DFT results

Within SevenNet-0 (machine-learned potential), MnFePtCo5 (space group Pmmm, orthorhombic) is found to have a lowest optical phonon at the zone centre (negative if imaginary) of 66.63 cm⁻¹.

nickel disilicide (NiSi2) (space group Fm-3m, cubic) was studied in PBE, where its lowest optical phonon at the zone centre (negative if imaginary) equals 296.5 cm⁻¹.

SiSb2 (space group Pa-3) was studied in PBEsol, where its lowest optical phonon at the zone centre (negative if imaginary) equals 55.45 cm⁻¹.

Within PET-MAD-S 1.6+D3(BJ) (machine-learned potential), 2H-tungsten diselenide (under biaxial strain of +3% in the (0001) plane, other dimensions fixed) is found to have a lowest optical phonon at the zone centre (negative if imaginary) of 12.55 cm⁻¹.

Within PBEsol, K2TaNbO6 (space group P4/mmm, tetragonal) (-1% biaxial strain parallel to (001)) is found to have a lowest optical phonon at the zone centre (negative if imaginary) of -154.1 cm⁻¹, a mean electronic relative permittivity of 5.972 and a long-wavelength refractive index (mean over directions) of 2.444. As measured, KTa0.5Nb0.5O3 (alloy) has a refractive index of 2.275 (film, at 488 nm).

WRe3S4Te4 (space group R3m) was studied in PET-MAD-S 1.6 (machine-learned potential), where its lowest optical phonon at the zone centre (negative if imaginary) equals 94.59 cm⁻¹.

Pb2SnI6 (space group P-3m1, trigonal) (-1.5% biaxial strain parallel to (0001)) was studied in rVV10, where its lowest optical phonon at the zone centre (negative if imaginary) equals 14.76 cm⁻¹.

Within PET-OMat-S (machine-learned potential), LaAgZn (space group P-6m2) is found to have a lowest optical phonon at the zone centre (negative if imaginary) of 95.75 cm⁻¹.

1T-tin diselenide was studied in PBE+D3, where its lowest optical phonon at the zone centre (negative if imaginary) equals 119.8 cm⁻¹.

Within PBEsol, ordered Cd0.5Zn0.5O (space group R3m, rhombohedral) (P = 8 GPa) is found to have a lowest optical phonon at the zone centre (negative if imaginary) of 41.20 cm⁻¹.

Within PBEsol, an atomically thin sheet of platinum diselenide (PtSe2) is found to have a lowest optical phonon at the zone centre (negative if imaginary) of 178.5 cm⁻¹.

Within PBEsol, TaSi3C2Ge2 (space group P3m1, trigonal) is found to have a lowest optical phonon at the zone centre (negative if imaginary) of -30.77 cm⁻¹.